Computed values

Compound; System; Theory; Remark; ΔV (top vacuum − bottom vacuum) [mV]; Interlayer shear phonon frequency with the layers treated as rigid [cm⁻¹]; Layer-breathing mode (LBM) frequency for rigid layers [cm⁻¹]
antiparallel bilayer of H-WTe2 on SnS2 in AbC BaB stacking; stacking listed bottom to top, anions in uppercase, layers strained to a common in-plane lattice constant; optB86b-vdW; "not checked against measurements; rough, as the gap is nearly or fully closed"; 395.8; 12.7; 26.3